With r²SCAN, we obtain for ZnIrCa<sub>4</sub> (space group C2/c, monoclinic) a N_3d(E<sub>F</sub>) of Ca in states/(eV·Ca atom) of 0.41, a N_5d(E<sub>F</sub>) of Ir in states/(eV·Ir atom) of 0.18 and a N_3d(E<sub>F</sub>) of Zn in states/(eV·Zn atom) of 0.004.

With r²SCAN, we obtain for AlGa<sub>3</sub>Zn<sub>3</sub> (space group R-3, rhombohedral) a N_3d(E<sub>F</sub>) of Zn in states/(eV·Zn atom) of 0.012, a N_4s(E<sub>F</sub>) of Ga in states/(eV·Ga atom) of 0.13, a N_4p(E<sub>F</sub>) of Ga in states/(eV·Ga atom) of 0.27 and a N_3p(E<sub>F</sub>) of Al in states/(eV·Al atom) of 0.28.

With r²SCAN, we obtain for Ni<sub>19</sub>Ge<sub>12</sub> (space group C2, monoclinic) a N_3d(E<sub>F</sub>) of Ni in states/(eV·Ni atom) of 0.65, a N_4s(E<sub>F</sub>) of Ge in states/(eV·Ge atom) of 0.043 and a N_4p(E<sub>F</sub>) of Ge in states/(eV·Ge atom) of 0.34.

Calculations on BiInZr<sub>4</sub>N<sub>2</sub> (space group P-6m2, hexagonal) with r²SCAN yield a N_4d(E<sub>F</sub>) of Zr in states/(eV·Zr atom) of 0.87, a N_5s(E<sub>F</sub>) of In in states/(eV·In atom) of 0.031, a N_5p(E<sub>F</sub>) of In in states/(eV·In atom) of 0.24, a N_6s(E<sub>F</sub>) of Bi in states/(eV·Bi atom) of 0.019, a N_6p(E<sub>F</sub>) of Bi in states/(eV·Bi atom) of 0.60 and a N_2p(E<sub>F</sub>) of N in states/(eV·N atom) of 0.082.